| Compound | Space group | System | Functional | Result |
|---|---|---|---|---|
| hexagonal Ti4GaC2As | P-6m2 | (11-20) face, 6.2 Å film | HSE06 | electron work function 3.52 eV |
| orthorhombic Li2TlCl3 | Immm | - | HSE06 | enthalpy of formation -1.65 eV per atom |